We ran r2SCAN with HSE06 band edges on NbSi2 on AlGaAs2 (110) (remark: this method failed a lab check: a barrier's change between two contacts on one III–V crystal; this method failed a lab check: a barrier's change between two nitrides or other such compounds on Si or Ge) and found that its electron barrier is 0.910 eV and its hole barrier is 0.829 eV.
When BAs (110) [F-43m] covered by CaAg (001) [Cmcm] is calculated with r2SCAN+rVV10 with HSE06 band edges (remark: this method failed a lab check: a barrier's change between two metals on one substrate), the electron barrier is 1.37 eV and the hole barrier is 0.381 eV.
When RhGe on InAs(110) is calculated with r2SCAN with HSE06 band edges (remark: this method failed a lab check: a barrier's change between two contacts on one III–V crystal; this method failed a lab check: a barrier's change between two nitrides or other such compounds on Si or Ge), the electron barrier is -0.379 eV and the hole barrier is 0.629 eV.
When NaCl (100) [Fm-3m] covered by Cu (100) [Fm-3m] is calculated with r2SCAN+rVV10 with HSE06 band edges (remark: this method failed a lab check: a barrier's change between two metals on one substrate), the electron barrier is 2.40 eV and the hole barrier is 4.28 eV.
We ran r2SCAN+rVV10 with HSE06 band edges on P-3m1 TiTe2(0001) on Fm-3m BaS(100) (remark: this method failed a lab check: a barrier's change between two metals on one substrate) and found that its electron barrier is 2.37 eV and its hole barrier is 0.696 eV.
When NaCl (100) [Fm-3m] covered by NiSb (10-11) [P6_3/mmc], fit 2 is calculated with r2SCAN+rVV10 with HSE06 band edges (remark: this method failed a lab check: a barrier's change between two metals on one substrate), the electron barrier is 2.25 eV and the hole barrier is 4.44 eV.
When P42/mnm RuO2(110) on Cmce KO(110) is calculated with r2SCAN+rVV10 with HSE06 band edges (remark: this method failed a lab check: a barrier's change between two metals on one substrate), the electron barrier is 3.32 eV and the hole barrier is 0.919 eV.
When Pm-3m ScPt3(100) on F-43m AlSb(100) is calculated with r2SCAN+rVV10 with HSE06 band edges (remark: this method failed a lab check: a barrier's change between two metals on one substrate), the electron barrier is 1.31 eV and the hole barrier is 0.245 eV.
We ran r2SCAN+rVV10 with HSE06 band edges on C (111) [Fd-3m] covered by CoSi2 (111) [Fm-3m] (remark: this method failed a lab check: a barrier's change between two metals on one substrate) and found that its electron barrier is 4.36 eV and its hole barrier is 0.941 eV.
We ran r2SCAN with HSE06 band edges on TiAl on GaAs (110) (remark: this method failed a lab check: a barrier's change between two contacts on one III–V crystal; this method failed a lab check: a barrier's change between two nitrides or other such compounds on Si or Ge) and found that its electron barrier is 0.305 eV and its hole barrier is 0.920 eV.
We ran r2SCAN+rVV10 with HSE06 band edges on P63/mmc Hf(0001) on Pm-3m BaSnO3(110), fit 2 (remark: this method failed a lab check: a barrier's change between two metals on one substrate) and found that its electron barrier is -0.804 eV and its hole barrier is 3.39 eV.
We ran r2SCAN+rVV10 with HSE06 band edges on B6O (0001) [R-3m] covered by MoSi2 (110) [I4/mmm], fit 3 (remark: this method failed a lab check: a barrier's change between two metals on one substrate) and found that its electron barrier is 0.349 eV and its hole barrier is 2.46 eV.